Calculated properties

compound  space group  system  theory  remark  electron affinity χ [eV]
P2S3  Pmn21  sheet, 3 layers  HSE06+D3  -  3.28
cristobalite-type germanium dioxide(001) slab  P41212, no. 92  9.0 Å thick layer  DFT-PBEsol  -  5.91
Pb4Se2SnTe3(100) slab  Imm2, no. 44  8.9 Å thick layer  DFT-PBEsol  -  3.93
ScSbTe3  Pnma  (010) surface, 4.2 Å film  DFT-HSE06  -  4.22
CdHgOSe(100) slab  Pca21, no. 29  10.0 Å thick layer  DFT-r2SCAN  -  4.97
CsRbLa2O4  P-6m2  (11-20) surface, 3.7 Å film  r²SCAN+D4  -  0.68
CsTe2Ti(001) slab  C2/c, no. 15  11.8 Å thick layer  DFT-HSE06  -  3.91
MgTe  P42/mnm  (100) surface, 3.9 Å film  WC  -  3.01
wolframite-type gallium tantalate(010) slab  -  5.6 Å thick layer  DFT-r2SCAN  doubtful: the cells may differ in a second way, such as a distortion that only some of them made, so their differences needn't come from the stated change  3.50
hafnium monosulfide (HfS)  I41md, no. 109  (110) slab, 13.1 Å thick layer  r²SCAN+D3(BJ)  -  2.77
KBr3  P-1  (010) surface, 12.3 Å film  DFT-HSE06  -  4.65
In2STe  R3m, no. 160  2D form, 3L  TASK  doubtful  4.94
CdPb5Se6(010) slab  C2/m, no. 12  12.8 Å thick layer  DFT-HSE06  -  3.37
AlO6ScY2(010) slab  P21/c, no. 14  11.1 Å thick layer  DFT (LDA)  -  2.87
scheelite-type dysprosium vanadate(001) slab  -  5.6 Å thick layer  DFT-r2SCAN  doubtful: the cell isn't fully relaxed  5.24
2H-tungsten ditelluride  -  2D form, 1-layer  PBE0@PBE  -  3.01